Formula; Space group; Method; Result
(NO)(IF5)(NO3); P-1, no. 2; r²SCAN+rVV10; "electron density of states mass 8.2 m_e; effective density of conduction states at 300 K 5.9e+20 per cm³; distance to the next conduction band 0.02 eV; hole mass 17 m_e; hole density of states mass 15 m_e; effective density of valence states at 300 K 1.5e+21 per cm³"
CaCrF6; R-3; r²SCAN+U; "electron density of states mass 4.6 m_e; effective density of conduction states at 300 K 2.4e+20 per cm³; distance to the next conduction band of its spin 2.86 eV; distance to the conduction bottom of the other spin 1.54 eV; hole mass 15 m_e; hole density of states mass 18 m_e"
MnTeO3; Pnma, no. 62; r²SCAN+U; "electron density of states mass 1.5 m_e; effective density of conduction states at 300 K 4.6e+19 per cm³; distance to the next conduction band of its spin 0.01 eV; hole mass 2.6 m_e; hole density of states mass 5.4 m_e; effective density of valence states at 300 K 3.2e+20 per cm³"
KLi2Np3S8; R3m; r²SCAN+rVV10; "electron density of states mass 4.6 m_e; effective density of conduction states at 300 K 2.5e+20 per cm³; distance to the next conduction band of its spin 0.12 eV; distance to the conduction bottom of the other spin 1.07 eV; hole mass 9.6 m_e; hole density of states mass 7.1 m_e"
CaMgSc4O8; R3m, no. 160; r²SCAN; "electron density of states mass 1.7 m_e; effective density of conduction states at 300 K 5.4e+19 per cm³; distance to the next conduction band 0.00 eV; hole mass 2.8 m_e; hole density of states mass 6.9 m_e; effective density of valence states at 300 K 4.6e+20 per cm³"
RbZn2(BO3)Cl2; R32, no. 155; r²SCAN; "electron density of states mass 0.50 m_e; effective density of conduction states at 300 K 8.8e+18 per cm³; distance to the next conduction band 2.43 eV; hole mass 2.2 m_e; hole density of states mass 5.7 m_e; effective density of valence states at 300 K 3.4e+20 per cm³"
Na2DyHoTe4; P2/m; r²SCAN+rVV10; "electron density of states mass 1.2 m_e; effective density of conduction states at 300 K 3.2e+19 per cm³; distance to the next conduction band 0.00 eV; hole mass 0.52 m_e; hole density of states mass 0.98 m_e; effective density of valence states at 300 K 2.4e+19 per cm³"
Tl3Y2NpS6; C2/m, no. 12; r²SCAN+rVV10; "electron density of states mass 3.2 m_e; effective density of conduction states at 300 K 1.4e+20 per cm³; distance to the next conduction band of its spin 0.03 eV; hole mass 6.8 m_e; hole density of states mass 6.9 m_e; effective density of valence states at 300 K 4.5e+20 per cm³"
Cs3Dy2YTe6; C2/m; r²SCAN+rVV10; "electron density of states mass 1.2 m_e; effective density of conduction states at 300 K 3.3e+19 per cm³; distance to the next conduction band 0.29 eV; hole mass 0.53 m_e; hole density of states mass 1.1 m_e; effective density of valence states at 300 K 2.9e+19 per cm³"
Lu2MoO6; I4_1/acd, no. 142; r²SCAN; "electron density of states mass 5.6 m_e; effective density of conduction states at 300 K 3.3e+20 per cm³; distance to the next conduction band 0.00 eV; hole mass 1.9 m_e; hole density of states mass 10 m_e; effective density of valence states at 300 K 8.2e+20 per cm³"
Na7Y2(P3O10)(P2O7)2; P2/c, no. 13; r²SCAN; "electron density of states mass 0.57 m_e; effective density of conduction states at 300 K 1.1e+19 per cm³; distance to the next conduction band 0.46 eV; hole mass 17 m_e; hole density of states mass 9.6 m_e; effective density of valence states at 300 K 7.5e+20 per cm³"
BaGdCuTe2Se; Cmcm, no. 63; r²SCAN+rVV10; "electron density of states mass 0.56 m_e; effective density of conduction states at 300 K 1e+19 per cm³; distance to the next conduction band of its spin 0.54 eV; hole mass 0.56 m_e; hole density of states mass 0.68 m_e; effective density of valence states at 300 K 1.4e+19 per cm³"
Eu3BiO7; P-1; r²SCAN; "electron density of states mass 9.4 m_e; effective density of conduction states at 300 K 7.2e+20 per cm³; distance to the next conduction band of its spin 0.01 eV; distance to the conduction bottom of the other spin 0.99 eV; hole mass 7.6 m_e; hole density of states mass 4.7 m_e"
RbBa2SbO5; Immm, no. 71; r²SCAN; "electron density of states mass 0.48 m_e; effective density of conduction states at 300 K 8.2e+18 per cm³; distance to the next conduction band 1.46 eV; hole mass 3.4 m_e; hole density of states mass 4.6 m_e; effective density of valence states at 300 K 2.5e+20 per cm³"
Cs2PdH6; Fm-3m; r²SCAN; "electron density of states mass 2.2 m_e; effective density of conduction states at 300 K 7.9e+19 per cm³; distance to the next conduction band 1.53 eV; hole mass 3.1 m_e; hole density of states mass 12 m_e; effective density of valence states at 300 K 1.1e+21 per cm³"
C14H9NOS; P2_1, no. 4; r²SCAN+rVV10; "electron density of states mass 7.1 m_e; effective density of conduction states at 300 K 4.8e+20 per cm³; distance to the next conduction band 0.00 eV; hole mass 15 m_e; hole density of states mass 9.2 m_e; effective density of valence states at 300 K 7e+20 per cm³"